Simulation summary

trigonal GaBNSb (#156), at p = 1.5 GPa by rev-vdW-DF2 → DOS near EF (about ±0.4 eV) 0.152 states/eV per atom
monoclinic Co3Ni3Ge2Si4 (#6), at p = 16 GPa by LDA (remark: doubtful: the average over energy may be far from the value at the Fermi level itself, and can even change the other way) → DOS near EF (about ±0.4 eV) 0.457 states/eV per atom